DFT results

## reaction cyclo[CH2CHCHCHCHCH]* → C6H6* + H* on Rh(111) precovered with 7.9 CO per nm², 1.01 nm² cell
harmonic transition-state theory on RPBE//rev-vdW-DF2 results
log10 of the forward rate coefficient in s⁻¹ at 200 °C: 9.4
log10 of the forward rate coefficient in s⁻¹ at 300 °C: 10.0
log10 of the forward rate coefficient in s⁻¹ at 400 °C: 10.5
log10 of the site-normalized backward rate constant in s⁻¹ at unit coverages, 300 °C: 4.7